Simulation summary

Crystal; Symmetry; Case; Theory; Remark; Result
LiNd(SeO4)2; P-1; -; HSE06; 4f levels left out; calculated direct band gap 5.81 eV
Hf2VAl3; R-3m; -; r2SCAN; -; mean atomic volume 17 Å3/atom
Hf2ZrAs; Cmcm; (001) surface plane; r2SCAN; -; surface energy 2.0 J/m²
CoNiSb2; P-3m1; (20-21) surface plane; the study of adsorption in BEEF-vdW (on RPBE's structures); -; "BEEF-vdW error estimate for E_ads(H) 0.10 eV; BEEF-vdW error estimate for E_ads(O) 0.34 eV; spread of the difference between the H* and O* binding energies across the BEEF-vdW ensemble 0.30 eV"
LiV2N3; Cmcm; -; PBEsol; -; mean atomic volume 10 Å3/atom
zinc-blende AlAs; F-43m; (110) surface; RPBE; on (110), next to Al and As; "RPBE activation energy for H2 dissociation from the gas phase 1.02 eV; E_TS for H2 dissociation in RPBE 1.02 eV; dissociative chemisorption energy of H2 with fragments on neighbouring sites at the RPBE level 0.04 eV"
Zn3Mn9O16; P-4m2; -; r2SCAN; -; bulk modulus B 153 GPa
Zr4Ru2In5; P2/m; (100) surface plane; r2SCAN; on (100), nearest to In and Zr; r2SCAN E_act for surface dissociation of H2 (gas-phase initial state) 0.06 eV
Ba3AlO5; I4/mcm; -; r²SCAN+rVV10; -; magnetic moment per atom 0.1 Bohr magnetons per atom
Ba2NbO(PO4)2F; P21; -; r2SCAN; -; mean atomic volume 15 Å3/atom
Gd2ZrO5; P21/c; -; r²SCAN+U ΔSCF, scaled to measurement; -; predicted lowest Ce³⁺ 4f → 5d excitation energy 2.85 eV
MgB; R-3m; -; r2SCAN; -; calculated band-gap energy 0.0 eV